Computed values

With r2SCAN+rVV10, we obtain for a Pca2_1 ZrO₂ (010) slab in vacuum (2 cation layers) (polar axis c, bare) (remark: not checked against measurements; it may have no barrier to the lower form; only metastable) a surface stress along the cell's 5.08 Å edge (positive if tensile) of -3.74 N/m, a surface stress perpendicular to the cell's 5.08 Å edge (positive if tensile) of -0.12 N/m and a magnitude of the shear surface stress along the cell's 5.08 Å edge of 0.00 N/m.